At the r²SCAN level, the orthorhombic TiW2Re(015) surface in Immm, no. 71 shows a surface formation energy of 3.62 J m-2.
At the r²SCAN level, the rhombohedral Nb4Au(0001) surface in R-3m, no. 166 shows a surface formation energy of 1.96 J m-2.
According to r²SCAN, the orthorhombic ScAl3N4(124) surface in Amm2, no. 38 has a surface formation energy of 1.90 J m-2.
According to r²SCAN, the tetragonal ZnCN2(110) surface in I-42d, no. 122 has a surface formation energy of 0.42 J m-2.
According to r²SCAN, the triclinic TcZn15Sn16As24N8(010) surface in P1, no. 1 has a surface formation energy of 0.66 J m-2.
According to r²SCAN, the (112) surface of FeGeSi30 in P1 (no spin) (remark: perhaps lowered by a distortion) has a surface formation energy of 1.48 J m-2.
According to r²SCAN, the tetragonal Ag2MgGeTe4(101) surface in I-42m, no. 121 has a surface formation energy of 0.29 J m-2.
At the r2SCAN+rVV10 level, the orthorhombic Hf2NbIn(110) surface in Cmcm, no. 63 shows a surface formation energy of 1.91 J m-2.
According to r²SCAN, the hexagonal LuRu3B2(21-31) surface in P6/mmm, no. 191 has a surface formation energy of 2.39 J m-2.
According to r2SCAN+rVV10, the rhombohedral Zr3Pd4(11-20) surface in R-3, no. 148 has a surface formation energy of 1.91 J m-2.
At the r2SCAN+rVV10 level, the orthorhombic Ba4P2O(010) surface in Cmce, no. 64 shows a surface formation energy of 0.56 J m-2.
At the r²SCAN level, the tetragonal Ir3Si(112) surface in I4/mcm, no. 140 shows a surface formation energy of 2.72 J m-2.
At the r²SCAN level, the tetragonal Ti3Si(111) surface in P4_2/n, no. 86 shows a surface formation energy of 2.15 J m-2.
At the r2SCAN+D4 level, the orthorhombic Te2SO7(010) surface in Pmn2_1, no. 31 shows a surface formation energy of 0.37 J m-2.
At the r²SCAN level, the (100) surface of Cr5Si in Cmmm (no spin) shows a surface formation energy of 3.14 J m-2.
At the r²SCAN level, the hexagonal La2Pd6P3(21-30) surface in P-62m, no. 189 shows a surface formation energy of 1.13 J m-2.
At the r2SCAN+rVV10 level, the (001) surface of Ag2CdSiSe3S in Cm shows a surface formation energy of 0.40 J m-2.
At the r²SCAN level, the (113) surface of ScCo2Ni2InSn2 in P-4m2 shows a surface formation energy of 1.12 J m-2.
According to r²SCAN, the tetragonal Be2PbSnP4(213) surface in I-4, no. 82 has a surface formation energy of 0.84 J m-2.
At the r²SCAN level, the trigonal K2Cd3SiP4(01-11) surface in P-3m1, no. 164 shows a surface formation energy of 0.39 J m-2.
At the r2SCAN+rVV10 level, the tetragonal Cd4TeS3(103) surface in I-42m, no. 121 shows a surface formation energy of 0.65 J m-2.
According to r²SCAN, the triclinic AuSi29N40(010) surface in P1, no. 1 (remark: may be polar) has a surface formation energy of 2.22 J m-2.
At the r²SCAN level, the (411) surface of FePt8 in I4/mmm shows a surface formation energy of 1.93 J m-2.
At the RPBE level, the tetragonal BaRu4Sn6(100) surface in I-42m, no. 121 shows a surface formation energy of 0.93 J m-2.
According to r²SCAN, the orthorhombic Sc5Rh2Ga4(170) surface in Pbam, no. 55 has a surface formation energy of 1.60 J m-2.
According to r²SCAN, the monoclinic Cs(NO3)2(001) surface in C2/c, no. 15 (remark: perhaps lowered by a distortion) has a surface formation energy of 0.11 J m-2.
According to r²SCAN, the rhombohedral AlGeTe(0001) surface in R-3m, no. 166 has a surface formation energy of 0.03 J m-2.
At the r²SCAN level, the tetragonal CoHf2N2(110) surface in I4/mmm, no. 139 shows a surface formation energy of 1.98 J m-2.
According to r²SCAN, the orthorhombic MgZn4O5(310) surface in Cmc2_1, no. 36 has a surface formation energy of 1.24 J m-2.
According to r²SCAN, the orthorhombic W2Mo3Si3(121) surface in Ibam, no. 72 has a surface formation energy of 2.49 J m-2.
At the r²SCAN level, the hexagonal V3SeCl7(10-11) surface in P6_3mc, no. 186 shows a surface formation energy of 0.28 J m-2.
At the r2SCAN+rVV10 level, the orthorhombic CuHg2AlTe4(230) surface in Pmn2_1, no. 31 shows a surface formation energy of 0.32 J m-2.